compound  case  theory  remark  result
hydroxylated (101) face of α-cristobalite SiO2 with 4.9 OH nm⁻² present as single silanols  band of the O-H stretch of hydrogen-bonded OH bonded to Si (one mode per cell) at the reacting site after the step O-HfCl3* + MeNH2 → O-HfCl2(NHMe)* + HCl (earlier: HfCl4 binds at O-H and loses Cl as HCl), 1.6 nm² cell  DFT-PBEsol  not checked against measurements; another conformer than in r2SCAN+rVV10; the product may have lower forms  infrared intensity per cell for polarization perpendicular to the surface 420 km/mol
silicon (100)-(2×1) surface with one NH2 group and one hydrogen atom per dimer and the groups lined up on one side of the row  band of the Si-N stretch of NH2 bonded to Si (4 modes per cell) at the reacting site before the step N-H* + MoO2Cl2 → N-MoO2Cl* + HCl, 1.2 nm² cell  DFT-PBEsol  not checked against measurements; rough, from few k-points  sum of the two in-plane components of the infrared intensity per cell 130 km/mol